First-principles data

- S-adsorbed Cu(100) (θ = 15.8 S/nm², initially adsorbate-free surface), in-plane supercell area: 1.01 nm2: r2SCAN+rVV10 (remark: a rebuilt layer, which a real surface needn't reach; from a provisional projection) mean S-Cu ICOHP (added S bonded to 6 Cu, with at least one of those over 0.6 Å above it) -1.59 eV, mean S-Cu bond order ICOBI (added S bonded to 6 Cu, with at least one of those over 0.6 Å above it) 0.20